First-principles data

TASK predicts that an O vacancy near the amorphous SiO2/β-Ga2O3(-201) interface (1.7 Å into the β-Ga2O3 from interface 2, at a site bonded to 3 Ga) (remark: one site in one model; a nearby site is lower; a lower state of another sort isn't counted; not converged with the cell's size; the same calculation in HSE06 missed its lab check) has an E(+2/0) − E_V(β-Ga2O3) of 2.31 eV.
HISS gives interstitial O near the interface of amorphous Al2O3 on β-Ga2O3(-201) (3.1 Å into the amorphous Al2O3 from interface 1, bonded to 2 Al + 1 O at charge +2, bonded to 3 Al at charge -2) (remark: one site in one model; the same calculation in HSE06 missed its lab check) an E(0/-2) − E_V(β-Ga2O3) of 3.58 eV.